DFT results

diamond cubic Si (Fd-3m, #227), In_{Si}–In_{Si} complex, total magnetization (μB): 0 for q = 0, 1 for q = -1 | r²SCAN (remark: such values missed their lab check) | luminescence band width at 0 K for capture of a hole by the defect with charge -1 0.11 eV